First-principles data

## Mg2La3Al7 (space group R-3m), neutral Mg vacancy, 48-atom cell, from the pure elements
HSE06 results
remark: doubtful: it includes the strain energy of another functional's geometry
formation enthalpy: 0.7 eV

## NiAuTe4 (space group P2/m), neutral Te vacancy (4-fold site), 24-atom cell, from the pure elements
HSE06 results
remark: doubtful: it includes the strain energy of another functional's geometry
formation enthalpy: 0.3 eV

## SnGeSTe (space group Pm, monoclinic), nanosheet, 2 ML
HISS results
computed smallest direct gap: 1.136 eV
m_h* (harmonic average over directions): 0.192 m0

## Sc6SnSe5 (space group C2/m, monoclinic), In_Sc center (site 1 of 2), 1/24 substitution
HSE06 results
remark: doubtful: it includes the strain energy of another functional's geometry
substitution energy E_sub: 2.5 eV

## Pd5Au2Zn2 (space group C2/m)
HSE06 results
N(E) within ~0.2 eV of E_F: 0.269 states/eV per atom

## Y3PSe2, (10-10)-cut slab, film thickness ~14 Å, {211}-oriented with respect to the parent cubic axes
r²SCAN results
electron work function: 3.4 eV

## MgBeZnTe3(11-20) surface (space group P3m1, trigonal), 8.5 Å thin film
PBEsol results
conduction band minimum below the vacuum level: 3.3 eV

## Fe4CoNi3 (space group I4/mmm, tetragonal), Pt_Ni center (next to 2 Co, 8 Fe and 2 Ni), 1/12 substitution
PBEsol results
unit cell dimension a: 4.999 Å
cell length c: 7.013 Å
mean distance between the dopant and its 12 nearest neighbours: 2.544 Å
change in average atomic volume: 1.838 %

## C14 CeOs2 (space group P63/mmc), (10-10) surface, 13.8 Å film
r²SCAN results
N(E) within ~0.2 eV of E_F: 1.660 states/eV per atom

## NiCu2Al2 (space group Cm, monoclinic)
r²SCAN results
shortest nearest-neighbor distance: 2.481 Å

## Mn2Ga2Sn, (0001)-cut slab, roughly 15 angstroms thick, using the ordered phase's crystallographic axes, outermost gallium atoms replaced by aluminum
PBEsol results
net magnetization: 0.9 μB/atom

## Cr2NbMoN4 (space group P3m1)
r²SCAN results
min. optical phonon freq. at Γ (imag. as negative): 143.3 cm⁻¹

## 4Hb-tantalum disulphide, nanosheet, 2 ML
HSE06+D3(BJ) results
N(E) within ~0.2 eV of E_F: 0.486 states/eV per atom

## Hf3RhCo2 (space group P4/mmm, tetragonal), Fe_Co center, 1/8 substitution
r²SCAN results
remark: doubtful
total magnetic moment per cell: 9.239 Bohr magnetons
maximum atom-resolved spin moment: 1.433 Bohr magnetons

## Sc3RhGa2(110) surface (space group P4/mmm, tetragonal), 9.3 Å thin film
r2SCAN+D3(BJ)-ATM results
E_surf: 1.6 J/m^2

## InGa6As6Sb (space group Cm, monoclinic), neutral V_Ga center (site 3 of 6), 42 atoms per supercell
LDA results
remark: doubtful
total magnetic moment per cell: 0.240 Bohr magnetons
maximum atom-resolved spin moment: 0.062 Bohr magnetons

## Ti2CSb (space group R-3m, rhombohedral)
SCAN+rVV10 results
N(E) within ~0.2 eV of E_F: 0.803 states/eV per atom
average electron speed at the Fermi level: 4.034 10⁵ m/s

## SrMg2In6 (space group Immm, orthorhombic)
PBEsol results
elastic Debye temperature θ_D: 182.1 K

## ScCu4P2 (space group R-3m), (11-20) surface, 7.8 Å film
PBEsol results
computed bandgap: 0.0 eV

## CaMg6Cu6 (space group P6/mmm, hexagonal), neutral V_Cu center, 39 atoms per supercell
r²SCAN results
average outward displacement of the defect's nearest neighbors: -0.067 Å
displacement d_max of the most displaced host atom: 0.622 Å

## In3GaNAs3 (space group Cm)
HSE06 results
remark: doubtful: it includes the strain energy of another functional's geometry
E_f: -0.1 eV per atom

## Cs2YbCl4 (space group I4/mmm)
HSE06 results
remark: 4f levels left out
computed widest gap in the density of states around E_F: 6.616 eV
computed HOMO-LUMO gap: 6.616 eV

## YMn2Ge2 (space group I4/mmm), (100) surface, 7.8 Å film
BEEF-vdW results
net magnetization: 0.8 μB/atom

## Ni3O4 (space group Cmmm, orthorhombic)
PBEsol+DMFT results
remark: not the ground state
largest long-lived d-shell local moment in the paramagnetic state: 1.827 Bohr magnetons
largest instantaneous d-shell magnetic moment: 1.879 Bohr magnetons